Hf3 Ru1 Zn2 (space group P4/mmm)
functional: r²SCAN
cell length a: 3.251 angstrom
c-axis length: 9.864 angstrom
mass density: 12.22 g/cm3
mean NN distance: 2.815 angstrom
shortest interatomic distance d_min: 2.802 angstrom

Al3 B5 N5 P3 (space group Cm)
functional: r²SCAN+D3(BJ)
cell length a: 22.79 angstrom
cell parameter along the b axis: 3.018 angstrom
c-axis length: 5.064 angstrom
mass density: 2.860 g/cm3
mean NN distance: 1.664 angstrom
lattice angle β of the conventional cell: 96.65 degrees

clinopyroxene MgGeO3 (space group C2/c), Ru substituting for Ge, 1 in 8
functional: HSE06
cell length a: 9.633 angstrom
cell parameter along the b axis: 8.988 angstrom
c-axis length: 5.176 angstrom
doped-site bond distance d_avg, averaged over the 4 nearest neighbours: 1.877 angstrom
per-atom volume change ΔV/V0: 0.751 %

Ag1 Ga1 Mg1 Pt1 (space group F-43m)
functional: r²SCAN
cell length a: 6.326 angstrom